[PBEsol] Ta2Nb2CrN5 (space group P-6m2): average DOS within approximately ±0.2 eV of the Fermi level = 0.297 states/eV per atom, spin polarization around the Fermi energy = 30.67 %, highest spin magnetic moment among all atomic sites = 0.351 μ_B
[PBEsol] Mn4SSe3 (space group Amm2), on the lattice of Zn4SSe3: average DOS within approximately ±0.2 eV of the Fermi level = 0.700 states/eV per atom, spin polarization around the Fermi energy = -26.36 %, highest spin magnetic moment among all atomic sites = 4.049 μ_B
[r²SCAN+rVV10] Ga2Bi2Se5 (space group P-3m1): average DOS within approximately ±0.2 eV of the Fermi level = 0.179 states/eV per atom
[LDA] AlCu8 (space group I4/mmm): average DOS within approximately ±0.2 eV of the Fermi level = 0.316 states/eV per atom